We ran GGA-PBEsol on a sheet of plumbous chloride (uniaxial strain of +1% parallel to the shortest primitive vector) and found that its electron affinity is 4.30 eV.
When a sheet of ordered MoSe0.5S1.5 (uniaxial strain of -2.4% parallel to the shortest primitive vector) is calculated with GGA-PBE (remark: doubtful), the electron affinity is 3.84 eV.